DFT results

RPBE gives atomic O/Au(111), clean surface (surface coverage 0.86 /nm²) (remark: the same calculation in r2SCAN+rVV10 missed its lab check; the real surface's reconstruction is left out) an adsorption energy (negative if bound) of -2.84 eV and an adsorption energy (against half a free O2 molecule) of 0.06 eV.
r2SCAN+rVV10 predicts that SiH3(NMe2) adsorbed on bare β-Si3N4(0001) (molecularly adsorbed at 0.67 per nm²) (remark: not checked against measurements; the surface is metastable, as it has a lower form; at best metastable, as a reacted form is lower in r2SCAN+rVV10) has an adsorption energy (negative if bound) of -2.26 eV.
r2SCAN+rVV10//rev-vdW-DF2 gives Ru(EtCp)2 adsorbed on Ru(0001) precovered with 5.0 O per nm² (supercell area of 1.59 nm²) (remark: the same calculation in rev-vdW-DF2 missed its lab check on clean surfaces) an adsorption energy (negative if bound) of -1.83 eV and a change in adsorption energy from the clean surface (positive if weaker) of 0.00 eV.
HSE06-D3//r2SCAN+rVV10 gives InMe3 adsorbed on fluorinated monoclinic HfO2(-111), with 18.3 F per nm² (molecularly adsorbed at 0.76 per nm²) (remark: not checked against measurements; partly dissociated, with a bond stretched by over 18%; the surface is metastable, as it has a lower form; at best metastable, as a reacted form is lower in r2SCAN+rVV10; a bond of the surface opens) an adsorption energy (negative if bound) of -1.05 eV.
vdW-DF2 gives Hf(MeCp)2Me(OMe) adsorbed on Mo(110), with half a layer of O in threefold hollows (2×1) (coverage 0.55 per nm², intact) (remark: not checked against measurements; at best metastable, as a reacted form is lower in r2SCAN+rVV10) an adsorption energy (negative if bound) of -0.96 eV.
r2SCAN+rVV10 predicts that atomic H adsorbed on Ge(100)-(2×1), with one OH and one H on each dimer, and every OH on the same side of the row (coverage 0.78 per nm²) (remark: not checked against measurements; at best metastable, as a reacted form is lower in r2SCAN+rVV10; a bond of the surface opens) has an adsorption energy (negative if bound) of -1.50 eV and an adsorption energy (against half a free H2 molecule) of 0.83 eV.
RPBE predicts that atomic chlorine on the bare TaC(100) surface (surface coverage 0.78 /nm²) (remark: the same calculation in r2SCAN+rVV10 missed its lab check) has an adsorption energy (negative if bound) of -3.51 eV and an adsorption energy (against half a free Cl2 molecule) of -2.21 eV.
HSE06-D3//r2SCAN+rVV10 gives NH$_3$ on amorphous SiO$_2$ with 4.1 Si-CH$_3$ groups/nm² (molecularly adsorbed at 0.69 per nm²) (remark: not checked against measurements; one small patch, and a learned potential made the glass) an adsorption energy (negative if bound) of -0.40 eV.
r2SCAN+rVV10 gives CHF$_3$ on (2×1) Si$_{0.5}$Ge$_{0.5}$(100) with the dimer dangling bonds saturated by chlorine, one Cl per dimer atom (molecularly adsorbed at 0.82 per nm²) (remark: not checked against measurements; one random arrangement of the alloy) an adsorption energy (negative if bound) of -0.20 eV.
rev-vdW-DF2 predicts that NH3 adsorbed on bare Cu(111) (coverage 1.14 per nm², intact) (remark: the same calculation in r2SCAN+rVV10 missed its lab check) has an adsorption energy (negative if bound) of -0.68 eV.
optB88-vdW//rev-vdW-DF2 gives WBr₄ adsorbed on the Si-terminated (112) surface of tetragonal WSi₂ (remark: the same calculation in rev-vdW-DF2 missed its lab check; the surface itself rearranges) an adsorption energy (negative if bound) of -3.21 eV and a formation energy (against W(s), HBr(g) and H2(g)) of -3.66 eV.
rev-vdW-DF2 gives Hacac adsorbed on Ni/Si-terminated NiSi(111) (Hacac: acetylacetone (enol)) (remark: this method missed its lab check) an adsorption energy (negative if bound) of -1.72 eV and a formation energy (against CH4(g), H2O(g) and H2(g)) of 3.58 eV.
RPA@PBEsol//r2SCAN+rVV10 predicts that H$_2$O on the fully Si–H terminated Si(110) surface (molecularly adsorbed at 0.80 per nm²) (remark: not checked against measurements) has an adsorption energy (negative if bound) of -0.07 eV.
RPBE//rev-vdW-DF2 predicts that adsorbed MoI$_4$ on the Mo–Si-terminated t-MoSi$_2$(110) surface (t = tetragonal) (remark: the same calculation in rev-vdW-DF2 missed its lab check) has an adsorption energy (negative if bound) of -3.82 eV and a formation energy (against Mo(s), HI(g) and H2(g)) of -4.95 eV.
rev-vdW-DF2//r2SCAN+rVV10 gives CH4 adsorbed on GaN(0001), with NH2 on three in four of the top Ga atoms and NH3 on the rest (coverage 0.95 per nm², intact) (remark: not checked against measurements; the slab has an unscreened polarization field) an adsorption energy (negative if bound) of -0.12 eV.
optB88-vdW//rev-vdW-DF2 predicts that atomic I adsorbed on Si-terminated Mo3Si(110) precovered with 8.9 Si per nm² (supercell area of 1.35 nm²) (remark: the same calculation in rev-vdW-DF2 missed its lab check on clean surfaces) has an adsorption energy (negative if bound) of -2.50 eV and a change in adsorption energy from the clean surface (positive if weaker) of 0.05 eV.